Calculated properties

r²SCAN+rVV10 gives the band of the Si-O stretch of O bonded to Ru and Si (mixed with the bend of OH bonded to Ru and Si; one mode per cell) at the reacting site after the step O-Ru(EtCp)* + N2H4 → O-Ru(NHNH2)* + EtCpH (earlier: Ru(EtCp)(dmpd) binds at O-H and loses dmpd as Hdmpd; dmpd = 2,4-dimethylpentadienyl) on (101) surface of α-cristobalite SiO2 with 4.9 Q³ silanols/nm² (computational cell 1.6 nm² in area) (remark: such values missed their lab check in r2SCAN+rVV10; the product may have lower forms) a harm. freq. of 1028 cm^-1 and a harmonic frequency with H replaced by D of 1031 cm^-1.